According to LDA, NaLaMn₂O₆ in P4/mmm (ferromagnetic) has a magnetic moment per atom of 0.6 μ_B/atom. At the r2SCAN level, Mg₃CoGe₂O₈ in P2₁/c shows a magnetic moment per atom of 0.2 μ_B/atom. According to PBE, Mo₄AlS₈ in F-43m (under biaxial strain of +0.75% in the (001) plane) has a magnetic moment per atom of 0.0 μ_B/atom. According to PBEsol, FeSe in P6₃/mmc (+1.5% strain applied along the [1-100] axis) has a magnetic moment per atom of 0.9 μ_B/atom. According to revTPSS, MnGa₂GeO₆ in P-6m2 has a magnetic moment per atom of 0.5 μ_B/atom. At the r2SCAN level, FePtGe₂ in P2₁ (under biaxial strain of +2.4% in the (001) plane) shows a magnetic moment per atom of 0.0 μ_B/atom. At the PBEsol level, LiDyPd₄ in F-43m (-2.25% equibiaxial strain in (001), other strain components zero) shows a magnetic moment per atom of 0.8 μ_B/atom. According to PBEsol, Mn₂PdZn in P4/mmm has a magnetic moment per atom of 0.0 μ_B/atom.